DFT results

formula	case	method	remark	shortest Al-O distance from the solute [Å]	Bader charge on the Al solute atom [e]	V_Vor(Al solute) [Å^3]
Mo-site Al substitution at the coincidence interface joining tetragonal MoSi₂(110) to O-terminated α-quartz-type SiO₂(0001)	lowest-energy site, one solute atom per 1.59 nm², 9:7 surface unit cell match, twist angle 19°, SiO₂ strain 4.4% and 4%	r2SCAN	an idealized interface, with no sites tried inside the SiO2; the partner has distorted	1.73	2.14	17.1